Calculated properties

According to PBE+D3(BJ), Ga4Al2P3As3 in Cm (+3% uniaxial strain along [010]) has a calculated Eg^dir of 0.804 eV. According to PBEsol, LuAlO3 in P63/mmc has an a of 3.369 Å, a c of 11.49 Å, a calculated density of 7.348 g/cm^3 and a mean nearest-neighbour distance of 1.928 Å. Experiment gives LuAlO3 (P63/mmc) a = 3.614, c = 10.5 Å. Experiment gives LuAlO3 (Pnma) a density of 8.4 g/cm³ (298 K, Ce-activated). At the PBE level, SiAl6 in C2/m (on the lattice of GaAl6) (remark: doubtful: the k-mesh, or the interpolation on it, may be too coarse) shows a density of states N(E) averaged over approximately EF ± 0.2 eV of 0.400 states/eV per atom. According to PBE, FePtNi2 in P3m1 has a V/N of 12.6 Å^3/atom. At the vdW-DF-cx level, FeIr3 in Pm-3m (remark: not the ground state) shows a calculated E_gap of 0.00 eV. According to r²SCAN, Pb2HgH6 in I4/mmm has a density of states N(E) averaged over approximately EF ± 0.2 eV of 0.160 states/eV per atom. At the MACE-MPA-0 (machine-learned potential) level, InGaAl2SbAs3 in Amm2 shows a V/N of 26.4 Å^3/atom. According to r2SCAN+rVV10, 1T-ZrSe2 in P-3m1 has a G_VRH of 23.49 GPa, a Young's modulus E in the Hill approximation of 57.30 GPa, a c11 of 117.8 GPa, a c12 of 24.46 GPa and a c13 of 8.88 GPa. According to SCAN, RuSi2 in Fm-3m has a lowest zone-center optical phonon frequency (negative if imaginary) of 273.8 cm^-1. According to HSE06, a two-dimensional crystal of FeBr2 (+2% biaxial strain in its plane) (remark: doubtful: the run may have ended in a false, metastable or unconverged electronic or spin state) has a calculated E_gap of 0.00 eV. At the PBE+U level, KZnMnF6 in Imma shows a net magnetic moment μ of 0.00 μ_B/atom. At the PBEsol level, LiCuPbN2 in P-4m2 (at 12 GPa) shows an a of 3.649 Å, a c of 4.365 Å, a calculated density of 8.735 g/cm^3, a mean nearest-neighbour distance of 2.108 Å, a shortest Li nearest-neighbour distance of 2.183 Å and a first-shell Li bond distance (max.) of 2.211 Å.